Simulation summary

[rev-vdW-DF2] amorphous SiO₂ surface carrying 4.1 × 10¹⁴ OH/cm², band of the symmetric C-H stretch of CH3 bonded to N (2 modes per cell) at the reacting site before the step (O)2Hf(NEtMe)2* + H2O → (O)2Hf(NEtMe)(OH)* + HNEtMe (earlier: Hf(NEtMe)4 binds at O-H and loses NEtMe as HNEtMe, then the grafted group loses NEtMe as HNEtMe to another O-H), 1.5 nm² cell (remark: such values missed their lab check in r2SCAN+rVV10; one small patch, and a learned potential made the glass): harmonic wavenumber (intensity-weighted mean) = 2868 cm-1